DFT results

When the scandium tin carbide Sc6Sn2C (P-3m1) is calculated with DFT-PBEsol, the softest optical mode frequency at q = 0 (negative if unstable) is 104.5 cm-1, the phonon-limited basal-plane resistivity at room temperature is 63.24 μΩ·cm, the phonon-limited electrical resistivity ρc at room temperature is 130.0 μΩ·cm, the λep is 0.508 and the electron mean free path at room temperature is 2.209 nm.